DFT results

Crystal	Space group	System	Functional	Remark	Result	lab value
Mg2LaAu4Zn	R-3m	(11-20) surface, 6.8 Å film	r²SCAN	-	average nearest-neighbor distance ⟨d_NN⟩ 2.749 Å; geometric slab thickness excluding atomic radii 4.777 Å; minimum atomic pair distance r_min 2.674 Å	-
TaWMo4Al2	R-3m	(11-20) surface, 4.4 Å film	r²SCAN	-	average nearest-neighbor distance ⟨d_NN⟩ 2.569 Å; geometric slab thickness excluding atomic radii 2.994 Å; minimum atomic pair distance r_min 2.464 Å	-
Ni3Sn	P63/mmc	Y substituting for Sn, 1 in 6	GGA-PBEsol	-	D(E) averaged from about 0.4 eV below to about 0.4 eV above E_F 0.859 states/eV per atom	-
TiNb2Mo5	I4/mmm, no. 139	Cr dopant on a Mo site (next to 2 Mo, 4 Nb and 2 Ti), 10% Cr-doped	vdW-DF3-opt1	doubtful: the k-mesh, or the interpolation on it, may be too coarse	D(E) averaged from about 0.4 eV below to about 0.4 eV above E_F 0.834 states/eV per atom	-
RbWCl6	R-3m	-	PET-MAD-S 1.6 (machine-learned potential)	-	enthalpy of formation -1.37 eV per atom	-
Co2AlGe2(0001)	P-3m1, no. 164	4.7 Å thick film	v2-sregTM	-	D(E) averaged from about 0.2 eV below to about 0.2 eV above E_F 0.511 states/eV per atom	-
MnSnSe4	C2/m	-	BEEF-vdW	-	D(E) averaged from about 0.4 eV below to about 0.4 eV above E_F 0.331 states/eV per atom; spin polarization around the Fermi energy 8.03 %; max. atomic spin moment m_s 3.097 Bohr magnetons	-
TlOCl	-	I dopant on a Cl site in a sheet, site fraction 1/8	WC	doubtful	electron affinity χ 5.93 eV	-
Sc4Pd2CuGa	R-3m, no. 166	-	HISS	-	D(E) averaged from about 0.4 eV below to about 0.4 eV above E_F 0.456 states/eV per atom	-
Pd6Au2Ag	C2/m, no. 12	neutral vacancy on the Au sublattice, supercell of 36 atoms	r²SCAN	-	mean outward relaxation of the nearest neighbours around the defect -0.053 Å; largest displacement of a host atom 0.099 Å	-
Cu3AgZn2Sn2S8	P1, no. 1	-	r2SCAN+SOC	-	enthalpy of formation -0.52 eV per atom	-
SrTiO3	R-3c, no. 167	-	r²SCAN	-	calculated widest band gap in the vicinity of the Fermi level 2.324 eV; calculated electronic gap between occupied and empty levels 2.324 eV	SrTiO3 (perovskite): band gap = 3.2 eV (approximate value)
Y4GaN3	P63/mmc	neutral Ga-on-Y antisite (6-fold site), 48-atom cell	GGA-PBEsol	-	D(E) averaged from about 0.4 eV below to about 0.4 eV above E_F 0.328 states/eV per atom	-
In3Si3PTe8	P1	close pair	r2SCAN+D3(BJ)-ATM	doubtful: it includes the strain energy of another functional's geometry	energy change ΔE on forming the pair from isolated defects 0.058 eV	-
GaAl4P2Sb2As	C2	-	GGA-PBEsol	-	directionally averaged hole effective mass (harmonic mean) 0.233 m_0; energy relative to the composition-weighted average of GaAl4P2As3 and GaAl4P2Sb3 in their Imm2 forms 11.14 meV atom⁻¹	-
Cs2NiP2S6	P21/c	-	DSH	-	calculated widest band gap in the vicinity of the Fermi level 4.745 eV; calculated electronic gap between occupied and empty levels 4.745 eV; max. atomic spin moment m_s 1.808 Bohr magnetons	-
BaPtPd2	C2/m, no. 12	neutral N in an interstitial position, supercell of 36 atoms	HSE06	-	D(E) averaged from about 0.4 eV below to about 0.4 eV above E_F 0.401 states/eV per atom	-
NpPd2Si2(100)	I4/mmm, no. 139	4.0 Å thick film	HSE06	not the ground state	D(E) averaged from about 0.2 eV below to about 0.2 eV above E_F 0.533 states/eV per atom; spin polarization around the Fermi energy 4.02 %; max. atomic spin moment m_s 3.766 Bohr magnetons	-
Rb2LiRhH6	P-3m1	-	r²SCAN	-	calculated VBM–CBM gap 3.62 eV	-
Ga3AlP4	P3m1	neutral Ga-on-P antisite (site 3 of 8), 48-atom cell, from the pure elements	LDA	doubtful: it includes the strain energy of another functional's geometry	energy of formation 2.36 eV	-
RuRh3	I4/mmm, no. 139	-	GGA-PBEsol	-	elastic constant C33 494.4 GPa; elastic constant C44 229.6 GPa; Poisson's ratio from the Hill-averaged bulk and shear moduli 0.245; aggregate compressional wave velocity V_P 6.663 km s⁻¹; speed of sound (shear waves, polycrystal) 3.871 km s⁻¹; Debye temperature from elastic constants 537.6 K	Rh0.75Ru0.25 (alloy, Fm-3m): Debye temperature = 396.9 K (calorimetric, from 1.4 to 4.2 K data, low-temperature specific heat)
Ta3W3Mo2	Immm	-	GGA-PBEsol	-	D(E) averaged from about 0.2 eV below to about 0.2 eV above E_F 0.461 states/eV per atom; polycrystalline shear modulus in the Voigt-Reuss-Hill approximation 115.8 GPa; Young's modulus E in the Hill approximation 303.9 GPa; Poisson's ratio from the Hill-averaged bulk and shear moduli 0.312; aggregate compressional wave velocity V_P 5.071 km s⁻¹; speed of sound (shear waves, polycrystal) 2.652 km s⁻¹	-
Rh3In(100)	Pmmn, no. 59	9.0 Å thick film	r²SCAN	-	average nearest-neighbor distance ⟨d_NN⟩ 2.696 Å; geometric slab thickness excluding atomic radii 7.192 Å; minimum atomic pair distance r_min 2.669 Å	-
ordered Y2GaSn1.5Ge0.5	Cm, no. 8	-	GGA-PBEsol	-	cell volume per atom 23.8 A^3/atom	-
AgNiO2	-	(001) film, about 7 Å thick (on the ordered crystal's own axes), with Au for the outermost Ag	HSEsol	-	calculated VBM–CBM gap 0.00 eV	-
Y6NiSiGe	P-6, no. 174	-	OFR2	-	cell volume per atom 24.2 A^3/atom	-
Au3In4	C2/m, no. 12	neutral interstitial Au, 28-atom host supercell, Au-rich regime	PET-OMAD-S (machine-learned potential)	doubtful	energy of formation 0.16 eV	-
CrB-type VB(100)	Cmcm, no. 63	9.0 Å thick film	LDA (VWN)	-	calculated VBM–CBM gap 0.00 eV	bulk VB (Cmcm): band gap = 0 eV (metallic, no gap)
ZrNbSi2As2	P4mm, no. 99	-	r²SCAN	-	cell length a 3.551 Å; c-axis lattice parameter 8.144 Å	-
IrCoGe2(110)	P4/mmm, no. 123	8.2 Å thick film	GGA-PBEsol	-	calculated VBM–CBM gap 0.00 eV	-
BaTaRhO6	P312, no. 149	-	HISS	-	total magnetic moment per atom 0.22 μB/atom	-
TiAuAl	Cmcm, no. 63	-	HSE06	doubtful: the average over energy may be far from the value at the Fermi level itself, and can even change the other way	D(E) averaged from about 0.4 eV below to about 0.4 eV above E_F 0.539 states/eV per atom	-